First-principles data

HSE06 run on RhSnF7 (C2221) finished: calculated least direct gap = 3.49 eV